DFT results

With r2SCAN, we obtain for the (-111) surface plane of yttrium silver scandium selenide (Y15Ag16ScSe32) (P1) a surface energy of 0.6 J/m2.
Calculations on niobium vanadium phosphide (NbVP) (Pnma) with r²SCAN+rVV10 yield a shear modulus of 125 GPa and a Young's modulus of 317 GPa.
With r2SCAN, we obtain for the (001) surface plane of intermetallic Fe5Pd7 (C2/m) a surface energy of 1.5 J/m2.
Calculations on the (101) surface plane of Be8PtGe7As16 (I-4) with r2SCAN yield a surface energy of 1.0 J/m2.
Calculations on Y3W(PO4)4 (P1) with r2SCAN (remark: the magnetic order is undecided) yield a largest atomic moment of 1.38 μB, a magnetisation of 0.13 T and a lead of parallel spins over the best other order of -1 meV per magnetic atom.
Calculations on AlLi4SbO6 (C2) with r2SCAN yield a density of 4.25 g/cm³, an energy above competing phases of -10 meV/atom and a cohesive energy of 4.81 eV/atom.
Calculations on barium nickel silicide (Ba2NiSi3) (P-62m) with r2SCAN yield a shear modulus of 32 GPa and a Young's modulus of 80 GPa.
Calculations on LaIn2Te4 (R-3m) with rev-vdW-DF2 yield a magnetic moment of 0.0 μB/atom.
With r2SCAN, we obtain for the (110) surface plane of lithium praseodymium germanide (Li2PrGe2) (I4/mmm) a surface energy of 1.0 J/m2.
With band alignment (HSE06, as a correction to r²SCAN), we obtain for the (001) surface plane of Zr3GeO8 (I-42m) a barrier for electrons from GaAs by HSE06 of 1.00 eV, a barrier for holes from GaAs by HSE06 of 3.41 eV and a limiting barrier from GaAs by HSE06 at the most stable face of 1.00 eV.
With the study of doping limits (r²SCAN, against HSE06's band edges), we obtain for CuAl3P2Se2 (P-4m2) a n-type doping limit below the conduction-band bottom of 0.78 eV, a p-type doping limit above the valence-band top of 0.22 eV and a lower doping limit of 0.22 eV.
Calculations on the (0001) surface plane of intermetallic Pd12PtCu6 (R-3) with r2SCAN yield a work function of 5.1 eV.
With r2SCAN, we obtain for vanadium iron phosphide (VFe15P64) (C2) a formation energy of -0.3 eV/atom.
With LDA, we obtain for intermetallic Ti2Ta4Al7 (R-3m) (compare: mixture) a computed band gap in LDA of 0.00 eV.
Calculations on Cr7Mg16PN24 (Pm) with r2SCAN (remark: the magnetic order is undecided) yield a largest atomic moment of 0.90 μB and a magnetisation of 0.15 T.
Calculations on tantalum gallium silicide (Ta4GaSi) (I422) with r2SCAN yield a bulk modulus of 217 GPa.